When Nb2Zr4C3Sb3 (C2/c, #15) is calculated with DFT-r2SCAN, the electrons per atom (filled shells, Zr 4d) is 3.0, the electrons per atom (filled shells, Nb 4d) is 4.1, the band centre from the Fermi level (filled shells, Nb 4d) is -2.92 eV, the electrons per atom (filled shells, C 2p) is 3.3, the band centre from the Fermi level (filled shells, C 2p) is -3.64 eV and the electrons per atom (filled shells, Sb 5s) is 1.5. When Zn2Rb3Cs3O5 (Cm, #8) is calculated with DFT-r2SCAN, the electrons per atom (filled shells, O 2p) is 5.4 and the band centre from the valence band top (filled shells, O 2p) is -1.15 eV. We ran DFT-r2SCAN on Y6Ru2Ga (Immm) and found that its electrons per atom (filled shells, Y 4d) is 2.0, its band centre from the Fermi level (filled shells, Y 4d) is -1.61 eV, its electrons per atom (filled shells, Ru 4d) is 7.6, its band centre from the Fermi level (filled shells, Ru 4d) is -2.02 eV, its electrons per atom (filled shells, Ga 4s) is 1.2 and its band centre from the Fermi level (filled shells, Ga 4s) is -6.17 eV. When In2Ir5B4 (Cm, #8) is calculated with DFT-r2SCAN, the electrons per atom (filled shells, B 2p) is 2.4 and the band centre from the Fermi level (filled shells, B 2p) is -5.61 eV. We ran DFT-r2SCAN on A15 Zr3Au (Pm-3n) and found that its electrons per atom (filled shells, Zr 4d) is 3.1, its band centre from the Fermi level (filled shells, Zr 4d) is -1.32 eV, its electrons per atom (filled shells, Au 5d) is 9.4 and its band centre from the Fermi level (filled shells, Au 5d) is -5.07 eV. When Sr2B5O9(OH) (P21/c) is calculated with DFT-r2SCAN, the electrons per atom (filled shells, H 1s) is 0.3, the band centre from the valence band top (filled shells, H 1s) is -6.30 eV, the electrons per atom (filled shells, B 2p) is 1.1, the band centre from the valence band top (filled shells, B 2p) is -5.13 eV, the electrons per atom (filled shells, O 2p) is 5.0 and the band centre from the valence band top (filled shells, O 2p) is -2.91 eV. When Al3MnSc3Ge2 (P-62m, #189) is calculated with DFT-r2SCAN, the electrons per atom (filled shells, Sc 3d) is 1.9, the band centre from the Fermi level (filled shells, Sc 3d) is -2.07 eV, the electrons per atom (filled shells, Mn 3d) is 5.9, the band centre from the Fermi level (filled shells, Mn 3d) is -2.36 eV, the electrons per atom (filled shells, Al 3p) is 2.4 and the band centre from the Fermi level (filled shells, Al 3p) is -3.53 eV. We ran DFT-r2SCAN on SnGaIn2Ca (Cmcm, #63) and found that its electrons per atom (filled shells, In 5s) is 1.2, its band centre from the Fermi level (filled shells, In 5s) is -5.26 eV, its electrons per atom (filled shells, In 5p) is 2.1, its band centre from the Fermi level (filled shells, In 5p) is -3.23 eV, its electrons per atom (filled shells, Ga 4s) is 1.6 and its band centre from the Fermi level (filled shells, Ga 4s) is -5.09 eV. When ordered In0.5Al0.5Sb (P-4m2, #115) is calculated with r2SCAN+rVV10, the electrons per atom (filled shells, Sb 5p) is 3.6 and the band centre from the valence band top (filled shells, Sb 5p) is -2.61 eV. We ran DFT-r2SCAN on Pt5CoSb (P4/mmm, #123) and found that its electrons per atom (filled shells, Co 3d) is 7.5, its band centre from the Fermi level (filled shells, Co 3d) is -2.89 eV, its electrons per atom (filled shells, Pt 5d) is 9.0, its band centre from the Fermi level (filled shells, Pt 5d) is -3.37 eV, its electrons per atom (filled shells, Sb 5s) is 1.6 and its band centre from the Fermi level (filled shells, Sb 5s) is -10.49 eV. When CuBa2Te2F2 (P-4m2, #115) is calculated with r2SCAN+rVV10, the electrons per atom (filled shells, Te 5p) is 4.9, the band centre from the Fermi level (filled shells, Te 5p) is -1.92 eV, the electrons per atom (filled shells, F 2p) is 5.7 and the band centre from the Fermi level (filled shells, F 2p) is -5.10 eV. When MnMg2SbO6 (P1, #1) is calculated with r2SCAN+U, the electrons per atom (filled shells, O 2p) is 5.2 and the band centre from the valence band top (filled shells, O 2p) is -3.09 eV. When Bi2ZnRb2Cs2 (R-3m, #166) is calculated with r2SCAN+rVV10, the electrons per atom (filled shells, Cs 5p) is 6.0, the band centre from the valence band top (filled shells, Cs 5p) is -9.57 eV, the electrons per atom (filled shells, Rb 4p) is 6.0, the band centre from the valence band top (filled shells, Rb 4p) is -12.22 eV, the electrons per atom (filled shells, Zn 3d) is 10 and the band centre from the valence band top (filled shells, Zn 3d) is -6.91 eV. When RbBS3 (P21/c, #14) is calculated with DFT-r2SCAN, the electrons per atom (filled shells, Rb 4p) is 6.0, the band centre from the valence band top (filled shells, Rb 4p) is -10.81 eV, the electrons per atom (filled shells, B 2p) is 2.3, the electrons per atom (filled shells, S 3p) is 4.4 and the band centre from the valence band top (filled shells, S 3p) is -3.14 eV. When Ag4BaGe (Cmcm, #63) is calculated with DFT-r2SCAN, the electrons per atom (filled shells, Ge 4p) is 3.7 and the band centre from the Fermi level (filled shells, Ge 4p) is -2.29 eV. When La2AuGe3 (C2/m) is calculated with DFT-r2SCAN, the electrons per atom (filled shells, Ge 4s) is 1.3, the band centre from the Fermi level (filled shells, Ge 4s) is -9.07 eV, the electrons per atom (filled shells, Ge 4p) is 2.8 and the band centre from the Fermi level (filled shells, Ge 4p) is -3.23 eV. We ran DFT-r2SCAN on La5Ga2Te (I4/mcm) and found that its electrons per atom (filled shells, Ga 4p) is 2.1, its band centre from the Fermi level (filled shells, Ga 4p) is -1.26 eV, its electrons per atom (filled shells, Te 5s) is 1.6, its band centre from the Fermi level (filled shells, Te 5s) is -12.16 eV, its electrons per atom (filled shells, Te 5p) is 4.4 and its band centre from the Fermi level (filled shells, Te 5p) is -4.00 eV. We ran DFT-r2SCAN on Au2RhSr8 (C2/m, #12) and found that its electrons per atom (filled shells, Rh 4d) is 9.2, its band centre from the Fermi level (filled shells, Rh 4d) is -1.84 eV, its electrons per atom (filled shells, Au 5d) is 9.9 and its band centre from the Fermi level (filled shells, Au 5d) is -4.77 eV. We ran DFT-r2SCAN on ZrGaCuS3 (Cmcm, #63) and found that its electrons per atom (filled shells, S 3p) is 4.7 and its band centre from the valence band top (filled shells, S 3p) is -3.53 eV. When Cr2K2GeSe6 (C2/m, #12) is calculated with r2SCAN+rVV10, the electrons per atom (filled shells, Ge 4p) is 2.2, the electrons per atom (filled shells, Se 4p) is 4.7 and the band centre from the valence band top (filled shells, Se 4p) is -2.37 eV. We ran DFT-r2SCAN on LaTiNbIr2 (I-4m2) and found that its electrons per atom (filled shells, Nb 4d) is 4.2, its band centre from the Fermi level (filled shells, Nb 4d) is -2.71 eV, its electrons per atom (filled shells, Ir 5d) is 7.9 and its band centre from the Fermi level (filled shells, Ir 5d) is -3.44 eV. When Al3PtHf3Si2 (P-62m, #189) is calculated with DFT-r2SCAN, the electrons per atom (filled shells, Si 3p) is 3.0 and the band centre from the Fermi level (filled shells, Si 3p) is -3.99 eV. We ran DFT-r2SCAN on ordered Zr2.5Ti2.5Sn3 (Amm2, #38) and found that its electrons per atom (filled shells, Zr 4d) is 3.1, its band centre from the Fermi level (filled shells, Zr 4d) is -1.74 eV, its electrons per atom (filled shells, Ti 3d) is 2.9, its band centre from the Fermi level (filled shells, Ti 3d) is -1.32 eV, its electrons per atom (filled shells, Sn 5s) is 1.3 and its band centre from the Fermi level (filled shells, Sn 5s) is -8.06 eV. When Pt2YLaGe4 (Immm, #71) is calculated with DFT-r2SCAN, the electrons per atom (filled shells, Pt 5d) is 8.9, the band centre from the Fermi level (filled shells, Pt 5d) is -4.21 eV, the electrons per atom (filled shells, Ge 4s) is 1.4, the band centre from the Fermi level (filled shells, Ge 4s) is -8.99 eV, the electrons per atom (filled shells, Ge 4p) is 2.8 and the band centre from the Fermi level (filled shells, Ge 4p) is -3.45 eV.